First-principles data

With PBEsol, we obtain for GaIrLiNi (space group F-43m) a density of states within about 0.4 eV of the Fermi level of 0.380 states/eV per atom.
With r2SCAN, we obtain for Ba3Ca3S5 (space group Cm) (1 + 1 superlattice) a density of states within about 0.4 eV of the Fermi level of 0.337 states/eV per atom.
Calculations on CdHgTe2 (space group P4/nmm) (4 + 4 superlattice) with AM05 yield a density of states within about 0.4 eV of the Fermi level of 0.461 states/eV per atom.
Calculations on Fe2InY2 (space group Cmmm) with LDA yield a density of states within about 0.4 eV of the Fermi level of 0.967 states/eV per atom.
Calculations on Mo3Rh (space group Pm-3n) with r2SCAN yield a density of states within about 0.4 eV of the Fermi level of 1.140 states/eV per atom.
With mBEEF, we obtain for C3Hf2SZr2 (space group Cmmm) (1 + 1 superlattice) a density of states within about 0.4 eV of the Fermi level of 0.252 states/eV per atom.
With revTPSS, we obtain for Cr4NbV (space group F-43m) (1 + 1 superlattice) a density of states within about 0.4 eV of the Fermi level of 1.166 states/eV per atom.
With LDA, we obtain for Ag2In (space group Cmcm) a density of states within about 0.4 eV of the Fermi level of 0.279 states/eV per atom.
Calculations on AsPS4Sc6 (space group Pmmm) (1 + 1 superlattice) with PBEsol yield a density of states within about 0.4 eV of the Fermi level of 0.424 states/eV per atom.
With HISS+SOC, we obtain for Ru3Ta2Ti2W (space group P4mm) (2 + 2 superlattice) a density of states within about 0.4 eV of the Fermi level of 0.247 states/eV per atom.
Calculations on AsCa2PPbSn (space group P4mm) (1 + 1 superlattice) with LDA yield a density of states within about 0.4 eV of the Fermi level of 0.246 states/eV per atom, a shear modulus (Hill average) of 28.93 GPa, a Young's modulus (Hill average) of 72.70 GPa, an elastic constant C11 of 87.47 GPa, an elastic constant C12 of 53.79 GPa and an elastic constant C13 of 16.84 GPa.
Calculations on Ir3Nb (space group P6_3/mmc) with PBEsol yield a density of states within about 0.4 eV of the Fermi level of 0.409 states/eV per atom.